First-principles data

## Ag9Ga2Sn (#123), neutral Ag vacancy (site 4 of 4), 24-atom simulation cell
DFT (LDA) results
remark: doubtful
near-Fermi-level density of states (DOS, window half-width ≈ 0.4 eV): 0.359 states/eV per atom

## Rb2AuCuTe2 (C2/m), (100) surface, 8.0 Å film
MGGAC results
valence band maximum below the vacuum level: 3.77 eV

## AgSn2Sb(11-20) surface (#166), t_film = 4.2 Å
DFT (r2SCAN) results
E_surf: 0.40 J m-2

## SrPtGa (P-6m2), neutral Ga vacancy, 24-atom cell
TASK results
near-Fermi-level density of states (DOS, window half-width ≈ 0.4 eV): 0.524 states/eV per atom

## W2Te5Se (#1)
hybrid DFT (HSE06) results
remark: doubtful: it includes the strain energy of another functional's geometry
ΔH_mix relative to WTe3 (Cmcm) and WSe3 (Cmcm): 15.09 meV per atom

## monoclinic Ga2S3 (#9), As substituting for S (site 1 of 3), on 1 of 24 sublattice sites
hybrid DFT (HSE06) results
energy of substitution: 1.99 eV

## HfTiGe (P4/nmm), Nb substituting for Hf, 1 in 8
hybrid DFT (HSE06) results
near-Fermi-level density of states (DOS, window half-width ≈ 0.4 eV): 0.569 states/eV per atom

## Au5Ag3In6Sn2 (#25), neutral Sn antisite on the In site (site 1 of 4), 32-atom simulation cell
DFT (r2SCAN) results
near-Fermi-level density of states (DOS, window half-width ≈ 0.4 eV): 0.303 states/eV per atom

## Ga5As4Sb (#119), neutral Sb antisite on the Ga site (site 2 of 3), 30-atom supercell, referenced to the pure elements
DFT (PBEsol) results
defect formation enthalpy ΔHf: 2.33 eV

## Ta4CrRh (#10)
DFT (PBEsol) results
volume per atom: 15.9 Å^3/atom

## MgY3Pd2CuAl2 (#38), neutral Cu antisite on the Pd site, 36-atom supercell, referenced to the pure elements
DFT (PBEsol) results
defect formation enthalpy ΔHf: 1.34 eV

## CuAgHPS4 (#1)
DFT (r2SCAN) results
average nearest-neighbor distance around Cu (CN = 4): 2.303 Å

## SrCa3S2Cl4 (#6)
r²SCAN+D3(BJ) results
ΔHf: -2.69 eV/atom

## YCu4P2 (#136)
PET-OMat-S (machine-learned potential) results
remark: without LO-TO splitting
top zone-centre optical mode: 330 1/cm

## Ba4LaSn3O12 (#229)
DFT (LDA) results
near-Fermi-level density of states (DOS, window half-width ≈ 0.4 eV): 0.581 states/eV per atom

## CrRh3 (#221), Mo substituting for Cr, on 1 of 8 sublattice sites
r²SCAN+rVV10 results
energy of substitution: -0.44 eV

## CsAuSe2S(001) surface (#15), t_film = 3.5 Å
optB88-vdW results
remark: doubtful: it includes the strain energy of another functional's geometry
E_surf: 0.21 J m-2

## ZrGaAl (Pnma), neutral Zr interstitial, 24-atom cell, from the pure elements
DFT (LDA) results
remark: doubtful: it includes the strain energy of another functional's geometry
defect formation enthalpy ΔHf: 5.06 eV

## Cd4ZnSTe4 (#8), neutral Te vacancy (site 2 of 4), 30-atom supercell, referenced to the pure elements
vdW-DF2 results
remark: doubtful: it includes the strain energy of another functional's geometry
defect formation enthalpy ΔHf: 0.86 eV

## Rh3Cu (#187), neutral Rh antisite on the Cu site, 36-atom simulation cell
DFT (r2SCAN) results
near-Fermi-level density of states (DOS, window half-width ≈ 0.4 eV): 1.448 states/eV per atom

## Ti2V3C4 (C2/m), (001) surface, 6.3 Å film
hybrid DFT (HSE06) results
remark: doubtful: it includes the strain energy of another functional's geometry
E_surf: 2.44 J m-2

## Ti10Ga3As3 (#189), neutral Ti vacancy (next to 3 As, 3 Ga and 2 Ti), 48-atom simulation cell
r²SCAN+SOC results
near-Fermi-level density of states (DOS, window half-width ≈ 0.4 eV): 0.712 states/eV per atom

## Ti2W (#164), neutral Ti antisite on the W site, Ti-rich limit, 27-atom supercell
r²SCAN+SOC results
defect formation enthalpy ΔHf: 0.33 eV

## Mn2Fe4Ga2C (P4/mmm)
hybrid DFT (HSE06) results
ΔHf: -0.04 eV/atom